- amorphous HfO2 surface with an OH density of 6.7 nm⁻², tetrakis(dimethylamido)hafnium adsorbed on a full inhibitor layer of (3-aminopropyl)triethoxysilane (bound by APTES + H* → SiC7H18NO2* + C2H6O; 1.7 per nm²), less one molecule per cell,, 10 Pa gas pressure, 1.19 nm² cell: transition-state theory on optB88-vdW//r2SCAN+rVV10 (remark: not checked against measurements; one patch of a glass that a learned potential made; the reference layer relaxed to a lower form; with estimated vibrations) log10 of the equilibrium fractional coverage by the intact molecule, ignoring reactions (250 °C) -2.8
- bare TiN(100), tricarbonyl(trimethylenemethane)ruthenium adsorbed on a full inhibitor layer of 1,3-diisopropylimidazol-2-ylidene (bound by IiPr → C9H15N2* + ½ H2; 1.7 per nm²), 1.78 nm² cell, gas at 10 Pa: transition-state theory on rev-vdW-DF2//r2SCAN+rVV10 (remark: not checked against measurements; its electronic state is in doubt; with estimated vibrations) log10 of the equilibrium fractional coverage by the intact molecule, ignoring reactions (250 °C) -8.6
- W(110)-(2×1)-O (0.5 ML, threefold hollow sites), MoOCl4 adsorbed, 10 Pa gas pressure, 1.13 nm² cell: transition-state theory on rev-vdW-DF2//r2SCAN+rVV10 (remark: not checked against measurements; a structure isn't fully relaxed; includes a rearrangement of the surface) log10 of the equilibrium fractional coverage by the intact molecule, ignoring reactions (250 °C) 0.0
- clean Cu(100), bis(ethylcyclopentadienyl)ruthenium adsorbed on a full inhibitor layer of aniline (bound by aniline → C6H6N* + ½ H2; 3.9 per nm²), 10 Pa gas pressure, 1.01 nm² cell: transition-state theory on rev-vdW-DF2//r2SCAN+rVV10 (remark: not checked against measurements; crowded by its periodic images; with estimated vibrations) log10 of the equilibrium fractional coverage by the intact molecule, ignoring reactions (250 °C) -7.7
- methylated amorphous SiO2 (a model of SiOCH), with 2.8 Si-CH3 and 1.4 OH per nm², bis(1-dimethylamino-2-propoxo)copper adsorbed, 1.45 nm² cell, gas at 10 Pa: transition-state theory on HSE06-D3(BJ)//r2SCAN+rVV10 (remark: not checked against measurements; one patch of a glass that a learned potential made; the slab may have a lower form) log10 of the equilibrium fractional coverage by the intact molecule, ignoring reactions (250 °C) -1.1
- clean Ru(0001), TaCl5 adsorbed on a full inhibitor layer of butanethiol (bound by BuSH → C4H9S* + ½ H2; 5.7 per nm²), 10 Pa gas pressure, 1.57 nm² cell: transition-state theory on optB88-vdW//r2SCAN+rVV10 (remark: not checked against measurements; with estimated vibrations) log10 of the equilibrium fractional coverage by the intact molecule, ignoring reactions (400 °C) -7.7